Calculated properties

O vacancy with 2 added F atoms near the amorphous HfO2/amorphous InGaZnO4 interface, 5.7 Å into the a-HfO2 from interface 1 by HSE06 (remark: one site in one model; a lower structure may be missing; not checked against measurements) => binding energy, positive = bound, referenced to 2 separate F interstitial atoms 5.5 Å into the amorphous HfO2, at EF = E_mid(a-InGaZnO4) 1.45 eV, binding energy, positive = bound, referenced to 2 separate F interstitial atoms 5.5 Å into the amorphous HfO2, at EF = EC(a-InGaZnO4) 1.45 eV